At the DFT-r2SCAN level, Mg_Ga–V_Ga in GaP (lowest-energy configuration for each charge state) (remark: the pair may not be bound; not checked against measurements) shows a (3-/2-) charge transition level above the VBM of 1.00 eV, a pressure coefficient of the (-2/-3) transition level relative to the valence band maximum of 44 meV/GPa and a pressure coefficient of the depth of the (-2/-3) charge transition level below the conduction band edge of -63 meV/GPa.
At the optB86b-vdW on r²SCAN geometries level, Na impurity in AlMo₃ (space group Pm-3n, #223) (Δμi ≤ 0 and vacancy E_f ≥ 0 as the only bounds on the rich limits, no limits from other compounds) (remark: the same calculation in r2SCAN missed its lab check; this route is in doubt) shows an activation energy for Mo-vacancy-mediated diffusion at equilibrium under Mo-rich conditions, referenced to the most stable site of 5.82 eV and an equilibrium activation energy for diffusion by the Mo vacancy mechanism, relative to its most stable site (Al-rich limit) of 5.30 eV.
According to ωB97X-D3(BJ), the reactant complex of the gas-phase ligand exchange AlF3 + GeH4 → AlHF2 + GeH3F (singlet) has a distance between the Al and F atoms whose bond is broken in the reaction of 1.65 angstrom, a Mayer bond order of the Al–F bond broken in the reaction of 1.07, a distance between the Ge and H atoms whose bond is broken in the reaction of 1.58 angstrom, a Mayer bond order of the Ge–H bond broken in the reaction of 0.71, a r(Al–H) for the bond made in the reaction of 1.88 angstrom and an Al-H Mayer bond order (bond formed by the reaction) of 0.25.
According to DFT-r2SCAN, an O atom (bonded to 1 Ga and 3 Zn; to 1 Ga and 2 Zn without the defect; 3.01 Å from the defect) at interstitial H (charge -1; as a hydroxyl; nearest metals Zn at 2.4 Å, Zn at 2.4 Å, Zn at 2.7 Å, Zn at 2.9 Å and Ga at 3.3 Å) in amorphous Ga-Zn oxide (Ga:Zn = 1:2) (remark: such values missed their lab check; a learned potential made the glass; metals trap two of the electrons, and in HSE06 such forms are almost never as stable as charge +1; includes a lasting rearrangement of the glass) has a ¹⁷O quadrupolar coupling constant C_Q of 3.21 MHz and an asymmetry parameter η of the electric field gradient tensor of 0.70.
According to HSE06 ΔSCF, a Si atom (bonded to 4 O at 1.57 to 1.78 Å; 1.9 Å from the defect's centre; 5.1 Å into the amorphous SiO2 from the interface) at an O vacancy (charge +2; 5.7 Å into the amorphous SiO2 from the interface) in a stack of model 2 of an amorphous SiO₂ film on amorphous InGaZnO₄ (remark: atoms' shifts narrowly missed their lab check; one small model of the interface; atoms move off their sites; the frozen core made Si's shifts 12% too large in test molecules) has a Si 2p chemical shift from the average binding energy in the bulk-like region of the amorphous SiO₂ in the absence of the defect of 2.32 eV.
At the harmonic transition-state theory on RPBE//rev-vdW-DF2 level, the reaction Ir(EtCp)(chd)* → Ir(EtCp)* + chd* on Ir(211) precovered with 1.6 (EtCp) per nm² (1.82 nm² cell, chd: 1,3-cyclohexadiene) (remark: an adsorbate's ring lies on the surface, and has nearly left its metal; may be too fast, as any rise to the separated fragments isn't counted; the reactant is unbound in this method, so this means little) shows a lg(k_fwd/s⁻¹) at 200 °C of 10.4, a lg(k_fwd/s⁻¹) at 300 °C of 11.1 and a lg(k_fwd/s⁻¹) at 400 °C of 11.5.
According to LAK on r²SCAN geometries, MgZnO₂ (Pmc21) with 12.5% of the Zn sites occupied by Nb (2.6×10²¹ cm⁻³) (chemically ordered alloy, neutral supercell dopants, host r2SCAN lattice constants, m site symmetry, SOC neglected) (remark: not checked against measurements; the host is distorted throughout the cell; another form is close in energy, and other methods may prefer it) has a minority-channel Nb d-level centroid in the conduction band, E − E_VBM of 5.48 eV, a lower edge of the minority-spin Nb d resonance in the conduction band relative to the valence band maximum of 4.71 eV, an upper band edge of the Nb d level (minority spin) in the CB above the VB edge of 6.04 eV, a fractional occupation of the conduction-band Nb d level in the minority spin channel of 0.0 % and a Nb character of the minority-spin Nb d resonance in the conduction band of 66 %.
According to DFT-r2SCAN, (111) cleavage through a layer of substitutional As on Si sites in Si (space group Fd-3m, #227) (As areal density 7.8 nm⁻², i.e. 1 per 2D primitive cell, uncharged cell, interlayer spacing 2.36 Å at the cut) (remark: the guests' form in the crystal is probably only metastable) has a largest site magnetic moment with the two halves pulled rigidly apart by 0.45 Å of 0.09 Bohr magnetons, a largest site magnetic moment with the two halves pulled rigidly apart by 0.65 Å of 0.14 Bohr magnetons, a largest site magnetic moment with the two halves pulled rigidly apart by 0.9 Å of 0.19 Bohr magnetons, a largest site magnetic moment with the two halves pulled rigidly apart by 1.4 Å of 0.24 Bohr magnetons, a largest site magnetic moment with the two halves pulled rigidly apart by 2.2 Å of 0.26 Bohr magnetons and a maximum atomic moment m_max in the large-separation limit of rigid cleavage of 0.26 Bohr magnetons.
According to DFT-PBEsol, w-Al₀.₇₅Sc₀.₂₅N with 6.25% Si and 2.08% compensating vacancies on the cation sublattice ((0001) film under 0% biaxial strain, one quasirandom Al₃₂Sc₁₂Si₃N₄₈ supercell, lowest of the unconstrained polarization-reversal paths found, 48 f.u. reversed) (remark: not checked against measurements) has a polarisation switching barrier of 67.3 meV per formula unit.
According to r²SCAN with a full core hole, an O atom (neighbours Ga at 1.82 Å (which has 4 O), Zn at 2.06 Å (4 O), Zn at 2.06 Å (4 O), Zn at 2.07 Å (4 O)) in amorphous In-Ga-Zn oxide (In:Ga:Zn = 1:1:2) (defect-free, quenched sample 7, 1 eV broadening, energy scale calibrated to ZnO's measured peak) (remark: not checked against measurements; a learned potential made the glass) has an oxygen K-edge photoabsorption cross section at peak 1 of 3 of 1.09 Mb, an O K-edge absorption cross section at the 2nd of 3 peaks of 0.75 Mb and a σ_abs at the 3rd of 3 O K-edge peaks of 0.46 Mb.
According to RPBE//r²SCAN+rVV10, the reaction CH3* + H* → CH4(g) (recombinative desorption) at two neighbouring top atoms (C-CH3 and C-H) on otherwise H-covered diamond(111) (lateral cell size 0.88 nm²) (remark: r2SCAN+rVV10 missed its lab check on barriers; a spin crossing wasn't calculated) has an energy barrier of 3.30 eV.
At the HISS + one-dimensional multiphonon theory with HSE06 coupling level, a Fe_Ga center in GaAs (overall spin moment 5 μB when the defect charge is 0, 4 μB when it is -1) (remark: other routes probably dominate; such values missed their lab check badly, and real capture can be far faster) shows a direct MPE hole capture cross section at 300 K (initial charge -1) of 1.7e-15 cm².
According to r²SCAN+rVV10, a surface O atom (bonded to H and Si, and to Hf of the adsorbate; level with the adsorbate-free surface's top heavy atom) beside the adsorbed product of the step O-Hf(NEtMe)3* + AcOH → O-Hf(NEtMe)2(OAc)* + HNEtMe (earlier: Hf(NEtMe)4 binds at O-H and loses NEtMe as HNEtMe) on α-cristobalite SiO2(101) with 4.9 single silanols per nm² (coverage 0.61 per nm²) (remark: the product may have lower forms) has an O–H bond length of 0.97 angstrom, an O–Si bond length of 1.65 angstrom and a bond length between surface O and adsorbate Hf of 2.54 angstrom.
According to DFT-r2SCAN, a Ga atom (bonded to 4 O; 3.65 Å from the defect) at interstitial H (charge -1; as a hydroxyl; nearest metals Ga at 2.5 Å, Ga at 2.6 Å, Ga at 2.9 Å, Ga at 3.2 Å and Ga at 3.2 Å) in Ga₂O₃ in the amorphous state (remark: not checked against measurements; a learned potential made the glass; it may ionize in a larger cell; metals trap two of the electrons; without the cell's charged background, about 0.2 eV higher per unit of positive charge; with the core hole its sign may differ) has an initial-state chemical shift of the Ga 1s binding energy from its mean in the defect-free film of 0.08 eV and a Ga 1s binding energy shift without final-state effects, relative to the same atom in the absence of the defect of 0.01 eV.
According to r²SCAN on r²SCAN+rVV10 geometries, the reaction Si-CH3 + CH3OH → Si-OCH3 + CH4 of one molecule with one Si-CH3 bond in hydrogenated amorphous silicon carbide (a-SiC:H, 42 at.% H, Si₄₀C₄₄H₆₀ cell) (attack at Si in 4-fold C coordination, breaking a typical 1.89 Å bond to C, which has 3 H and 1 Si nearest neighbors and bond angles of 111°, 111° and 112° with that bond) (remark: barely checked against measurements; the glass is a bond-switching model; probably about 0.2 eV too low, to judge by coupled cluster on molecules) has an energy of the transition state with respect to the separated reactants (free molecule and glass) of 3.06 eV and an activation energy Ea from the lowest-energy pre-reaction state at the bond of 2.17 eV.
According to rev-vdW-DF2, the band of the antisymmetric C-H stretch of CH3 bonded to Si (4 modes per cell) at the reacting site after the step SiMe3(NMe2) → SiMe3* + NMe2* on bare MgO(100) (1.4 nm² cell) (remark: not checked against measurements; the product may have lower forms) has an absolute IR intensity A per cell (E-field perpendicular to the surface) of 6.3 km/mol.
At the rev-vdW-DF2 level, SiH₃SiH₂SiH₂ adsorbed on the PF₃-precovered (2.6 nm⁻²), Ni/Si-terminated NiSi(111) surface (lateral cell area: 1.16 nm²) shows a net QTAIM charge on the adsorbate of 0.09 e, an adsorption-induced work function change of -0.15 eV and a highest adsorbate normal-mode frequency (harmonic approximation) of 2168 cm^-1.
At the HISS level, V_O defect in the interface region of HfO₂ on Ge(001) (3.4 Å inside amorphous HfO₂ from interface 1 between HfO₂ and the upper (001) surface of Ge, 3-fold Hf-coordinated site) (remark: one site in one model; shallow levels aren't counted; includes a wider rearrangement of the stack; the defect moves or rebonds away from this site; a lower structure may be missing) shows an equilibrium trap charge state with EF at Ev of Ge of 2 e and a q at EF = E_CBM of Ge of 0.00 e.
According to DFT-r2SCAN, interstitial hydrogen in amorphous tin zinc oxide (Sn:Zn = 1:2) (structure 4, 154 atoms per cell) (remark: a learned potential made the glass; the activation energy is too high, to judge by measurements on In-Ga-Zn oxides) has an activation energy for long-range migration out of the deepest trap site, charge +1 of 1.06 eV.
According to DFT-HSE06, a Hf atom (bonded to 7 O at 2.02 to 2.71 Å; bonded to the added O; 1.6 Å into the amorphous HfO2 from the interface) at interstitial O (charge 0; 1.8 Å into the amorphous HfO2 from the interface) in a stack of amorphous HfO₂/amorphous SiO₂ heterostructure (remark: one small model of the interface; includes a wider rearrangement of the stack; atoms move off their sites) has a net charge on Hf from ground-state IAO population analysis of 1.58 e.
At the RPBE//rev-vdW-DF2 level, SiH₂I₂/PtSi(011) (b < a < c setting, Si-terminated) with 10.1 F/nm² preadsorbed (lateral cell area: 1.58 nm²) (remark: the same calculation in rev-vdW-DF2 missed its lab check on clean surfaces; the surface itself rearranges; the layer rearranges into a lower form than its reference; an adsorbed state may be short-lived; it may split as it lands; the layer has a lower arrangement that the search missed; may include a further rebuilding of the surface; it binds differently on the clean surface) shows an adsorption energy relative to that on the clean surface (positive = destabilized) of -0.04 eV.
According to harmonic transition-state theory on RPBE//rev-vdW-DF2, the reaction ScCp3* → Sc(cyclo[CCHCHCHCH])Cp2* + H* on Al/Sc-terminated Al3Sc(111) precovered with 10.3 Sc per nm² (lateral cell area: 2.03 nm²) (remark: an adsorbed state may be short-lived; it may split as it lands; the barrier may be far too high, as the top wasn't joined to the reactant; no saddle, as the path falls straight to the products; may be too fast, as any rise to the separated fragments isn't counted; further bonds break past the saddle) has a lg(k_fwd/s⁻¹) at 200 °C of 13.0, a lg(k_fwd/s⁻¹) at 300 °C of 13.1 and a lg(k_fwd/s⁻¹) at 400 °C of 13.1.
According to r²SCAN on HSE06 geometries, Al_In–Al_In in bixbyite In₂O₃ (space group Ia-3, #206) (charge +1, spin 1/2, on the In site with 6 O at a mean 2.18 Å and the In site with 6 O at a mean 2.19 Å, about C1 symmetry, nucleus: In with 6 O at 2.11 to 2.34 Å, 2.34 Å from the atom with the most spin) has a quadrupolar coupling constant CQ of ¹¹⁵In of 198 MHz and a ∫(ρ↑ − ρ↓) dV over the atom's Voronoi cell of -0.004 electrons.
At the DFT-r2SCAN level, Cdᵢ diffusion in ZrSi₂ (space group Cmcm, #63) (cell edges c, a, b in order of increasing length) shows a Bader charge of Cd in the lowest-energy configuration of -0.25 e, a Cd magnetic moment in the lowest-energy configuration of 0 Bohr magnetons, a defect-induced volume change upon relaxation, lowest-energy state of 21.4 Å³, a shortest Cd-Si distance in the lowest-energy state of 2.42 angstrom and a shortest Cd-Zr distance in the lowest-energy state of 2.74 angstrom.
According to HISS, a Rh_Ga center in CuAu-I ordered In₀.₅Ga₀.₅As (overall spin moment 1 μB when the defect charge is +1, 2 μB when it is 0) (remark: the spin is unsure; from an extrapolated curve; such barriers missed their lab check, and real ones can be far lower) has a classical thermal barrier for electron capture from the 1D configuration-coordinate model, starting charge state +1 of 0.48 eV, a Marcus electron-capture barrier, q = +1 of 0.53 eV, a classical h⁺ capture barrier (CCD curve crossing, q_initial = 0) of 0.00 eV and a ΔEb for h⁺ capture (Marcus), initial charge state 0 of 0.00 eV.
According to PBE0-D3(BJ) on r²SCAN+rVV10 geometries, the reaction B-O + H2S → B-SH + H-O of one molecule with one B-O bond in BPSG with an atomic ratio B:P:Si = 3:2:14 (modeled as Si₂₈B₆P₄O₇₅) (at a representative 1.38 Å B–O bond, attacked B coordinated by 3 O, leaving O by 1 B and 1 P, B–O–P angle 142°) (remark: not checked against measurements; the glass is a bond-switching model) has an energy of the unreacted molecule adjacent to the bond vs. the isolated molecule and guest-free glass of -0.14 eV.
According to r²SCAN with HSE06 band edges, a Pd_Si center in Si₂CN₄ (space group Aea2, #41) (remark: a further charge may be stable) has a q_max (stable charge states) of 1 e.
According to r²SCAN+rVV10//rev-vdW-DF2, the decomposition of adsorbed SiHCl₃ to adsorbed SiCl₃ and adsorbed H on silicon-terminated C54 TiSi₂(111) with 8.8 preadsorbed bromine atoms per square nanometer (lateral cell area: 1.36 nm²) (remark: the same calculation in rev-vdW-DF2 missed its lab check on clean surfaces' barriers; the surface itself rearranges; the layer has a lower arrangement that the search missed; the search may have missed a lower arrangement of the layer; may include a further rebuilding of the surface; the layer is metastable) has an activation barrier relative to the adsorbed reactant of 1.85 eV.
According to DFT-r2SCAN, an O atom (bonded to 2 In and 2 Zn; 3.20 Å from the defect) at interstitial H (charge +1; as a hydroxyl; nearest metals Zn at 2.5 Å, Zn at 2.5 Å, In at 2.7 Å, In at 2.7 Å and In at 2.8 Å) in amorphous indium-zinc oxide (5:1 In:Zn) (remark: not checked against measurements; a learned potential made the glass; without the cell's charged background, about 0.2 eV higher per unit of positive charge; with the core hole its sign may differ) has an initial-state chemical shift of the O 1s binding energy from its mean in the defect-free film of 0.55 eV and an O 1s binding energy shift without final-state effects, relative to the same atom in the absence of the defect of 0.03 eV.
At the optB88-vdW//rev-vdW-DF2 level, Rh(EtCp)(CO)2 adsorbed on Rh(111) precovered with 7.6 O per nm² (1.57 nm² cell) (remark: the same calculation in rev-vdW-DF2 missed its lab check on clean surfaces; the layer rearranges into a higher form than its reference, and a lower one may exist; the layer has a lower arrangement that the search missed; the search may have missed a lower arrangement of the layer) shows an adsorption energy ΔE_ads (exothermic negative) of -2.52 eV.
According to r²SCAN+rVV10, polar orthorhombic (Pca21) HfO2 with Y on 6.25% of the cation sites and compensating vacancies on 1.56% of the O sites ((111) film at +2% biaxial strain, one quasi-random Hf30Y2O63 cell, uniform polarization reversal with oxygen crossing the cation planes, through Pbcm) (remark: this method missed its lab check; real films switch at far lower fields) has an intrinsic coercive field from the maximum slope of the switching path, forward of 20.1 MV/cm and a homogeneous-switching coercive field from the path's steepest slope, backward of 18.9 MV/cm.
At the r²SCAN on r²SCAN+rVV10 geometries level, a C atom (bonded to 3 H and Al; one of 2 alike) of intact adsorbed AlMe3 on fluorinated monoclinic HfO₂(-111) surface (18.3 F/nm²) (surface coverage 0.76 nm⁻²) (remark: the surface is metastable, as it has a lower form; partly dissociated, with a bond stretched by over 18%; at best metastable, as a reacted form is lower; a bond of the surface opens) shows an initial-state Bader charge of C (no core hole) of -0.77 e, a net Bader charge of the core-ionized carbon atom, core-hole charge included of -1.39 e and a core-hole-induced increase in the adsorbate's Bader electron count (overestimates CT) of 0.12.